First-principles data

RbCd4P2As (space group R-3m), +1.5% biaxial strain in the (0001) plane | MACE-MPA-0 (machine-learned potential) | minimum optical phonon frequency ω_min at the Γ point (imaginary modes negative): 36.53 cm⁻¹
Sc2SbAsO6 (space group R3m, No. 160) | MACE-MPA-0 (machine-learned potential) | minimum optical phonon frequency ω_min at the Γ point (imaginary modes negative): 71.08 cm⁻¹
RhKO2 (space group R-3m, No. 166) | GGA-PBEsol | minimum optical phonon frequency ω_min at the Γ point (imaginary modes negative): 139.1 cm⁻¹ | average lattice thermal conductivity at 300 K: 35.90 W/mK | κL (⊥ c, 300 K): 48.49 W/mK | directionally averaged lattice thermal conductivity at 300 K without isotope scattering: 37.20 W/mK
BeCs4P2 (space group R-3m, No. 166) | GGA-PBEsol | minimum optical phonon frequency ω_min at the Γ point (imaginary modes negative): 37.42 cm⁻¹ | mean clamped-ion dielectric constant: 5.154 | long-wavelength index of refraction (isotropic average): 2.270
TiBi2ZnO6 (space group R3, No. 146) | GGA-PBEsol | minimum optical phonon frequency ω_min at the Γ point (imaginary modes negative): 87.83 cm⁻¹ | mean clamped-ion dielectric constant: 6.876 | long-wavelength index of refraction (isotropic average): 2.622 | linear birefringence (e-ray index minus o-ray index): -0.164
Sc2CuAuO4 (space group P-6m2, No. 187), under an applied pressure of 4 GPa | HSE | minimum optical phonon frequency ω_min at the Γ point (imaginary modes negative): 46.70 cm⁻¹
HgBaF4 (space group P4/mmm, No. 123) | GGA-PBEsol | minimum optical phonon frequency ω_min at the Γ point (imaginary modes negative): -46.29 cm⁻¹ | mean clamped-ion dielectric constant: 3.012 | optical absorption threshold at 10 per micron: 3.799 eV | R at 589 nm: 8.481 % | RI at 589 nm: 1.822 | extinction coefficient k at 589 nm: 0.000
OsBa2H6 (space group Fm-3m, No. 225) | r²SCAN | minimum optical phonon frequency ω_min at the Γ point (imaginary modes negative): 100.2 cm⁻¹
Ca2Pt2Ga (space group Immm) | HSE12 | minimum optical phonon frequency ω_min at the Γ point (imaginary modes negative): 97.33 cm⁻¹
Zn2NiRh (space group P4/mmm, No. 123) | vdW-DF3-opt2 | minimum optical phonon frequency ω_min at the Γ point (imaginary modes negative): 78.14 cm⁻¹
AlHf4TiC2 (space group P-6m2, No. 187) | GGA-PBEsol | minimum optical phonon frequency ω_min at the Γ point (imaginary modes negative): 48.95 cm⁻¹
NiIrNbMg (space group F-43m, No. 216) | GGA-PBEsol | minimum optical phonon frequency ω_min at the Γ point (imaginary modes negative): 113.8 cm⁻¹